Q: What does r2SCAN meta-GGA give for a Ge vacancy near the interface of GeO2 on Ge(001) (0.1 Å into the amorphous GeO2 from interface 2, at a site bonded to 1 Ge + 3 O) (remark: one site in one model; one charge is only metastable; the defect moves or rebonds away from this site; includes a wider rearrangement of the stack; the same calculation in HSE06 missed its lab check)?
A: The transition level above valence band of Ge (0/-1) is 1.77 eV and the transition level above valence band of Ge (0/-2) is 1.01 eV.